Within PBEsol + Boltzmann transport with a constant mean free path, In₄PtSr [Cmcm, No. 63] (geometry optimized at the r²SCAN level, axis convention a < c < b) (remark: the same calculation in r2SCAN missed its lab check; a component's sign depends on the scattering that is assumed) is found to have an ordinary weak-field Hall coefficient at 295 K (negative if electron-like) (field along a) of -1.16 ×10⁻¹⁰ m³/C, an ordinary weak-field Hall coefficient at 295 K (negative if electron-like) (field along b) of 0.740 ×10⁻¹⁰ m³/C, an ordinary weak-field Hall coefficient at 295 K (negative if electron-like) (field along c) of 3.45 ×10⁻¹⁰ m³/C and an ordinary weak-field Hall coefficient at 295 K (negative if electron-like) (averaged over directions) of 1.01 ×10⁻¹⁰ m³/C.
Within LAK + Boltzmann transport with a constant relaxation time, TaRhSi [Pnma] (r2SCAN structure, axes b < a < c) (remark: the same calculation in r2SCAN missed its lab check on Hall coefficients for a constant mean free path; the mean Hall coefficient's sign depends on the scattering that is assumed) is found to have an ordinary weak-field Hall coefficient at 295 K (negative if electron-like) (field along a) of -9.85 ×10⁻¹⁰ m³/C, an ordinary weak-field Hall coefficient at 295 K (negative if electron-like) (field along b) of 2.89 ×10⁻¹⁰ m³/C, an ordinary weak-field Hall coefficient at 295 K (negative if electron-like) (field along c) of -27.9 ×10⁻¹⁰ m³/C and an ordinary weak-field Hall coefficient at 295 K (negative if electron-like) (averaged over directions) of -11.6 ×10⁻¹⁰ m³/C.
Within LAK + Boltzmann transport with a constant relaxation time, Li2AuTl [F-43m] (r2SCAN structure) (remark: the same calculation in r2SCAN missed its lab check on Hall coefficients for a constant mean free path; the lattice has imaginary phonons at 295 K in one or more functionals) is found to have an ordinary weak-field Hall coefficient at 295 K (negative if electron-like) of 1.26 ×10⁻¹⁰ m³/C.
Tl₂Au [I4/mcm, No. 140] (relaxed using the r2SCAN functional) was studied in LAK + Boltzmann transport with a constant relaxation time (remark: the same calculation in r2SCAN missed its lab check on Hall coefficients for a constant mean free path), where its ordinary weak-field Hall coefficient at 295 K (negative if electron-like) (field along a) equals -4.30 ×10⁻¹⁰ m³/C, its ordinary weak-field Hall coefficient at 295 K (negative if electron-like) (field along c) equals -0.828 ×10⁻¹⁰ m³/C and its ordinary weak-field Hall coefficient at 295 K (negative if electron-like) (averaged over directions) equals -3.14 ×10⁻¹⁰ m³/C.